Computed values

| compound | space group | functional | remark | result |
|---|---|---|---|---|
| tetragonal NBT (NaBiTi2O6) | P4mm, No. 99 | MACE-MPA-0 (machine-learned potential) | - | single-crystal elastic constant C11 185.7 GPa; single-crystal elastic constant C12 21.63 GPa; single-crystal elastic constant C13 34.87 GPa; single-crystal elastic constant C33 34.17 GPa; single-crystal elastic constant C44 -1.23 GPa |
| hexagonal elemental bismuth (Bi) | P63/mmc, No. 194 | LAK | doubtful: it includes the strain energy of another functional's geometry | structural energy difference relative to the C2/m form 216.8 meV atom⁻¹ |